Calculated properties

At the DFT-HSE06 level, Be on Al's site next to a vacancy of Al in wurtzite AlN in P63mc (charge -1, spin 3/2, about Cs symmetry, nucleus: N with 3 Al at 1.87 Å, 3.44 Å from the atom with the most spin) (remark: a state with opposed spins is lower; the ground state is unsure) shows a principal ¹⁴N hyperfine value (smallest in size) of -1.66 MHz, a principal ¹⁴N hyperfine value (middle in size) of -1.76 MHz, a principal ¹⁴N hyperfine value (largest in size) of 33.3 MHz and a core-polarization part of the isotropic ¹⁴N hyperfine coupling of -11.6 MHz.